Computed values

Compound  Symmetry  Method  net spin moment [μB per atom]
CaPtGe  Pnma, no. 62  r²SCAN  0.00